Simulation summary

In experiments on SiO2 (quartz, P3121), the band gap is 9.0 eV (approximate). We ran HSE06@PBE on moganite (SiO2) and found that its computed E_gap is 7.78 eV. When cubic CaVO3 (Pm-3m) is calculated with WC (remark: doubtful), the highest spin magnetic moment among all atomic sites is 0.000 μ_B.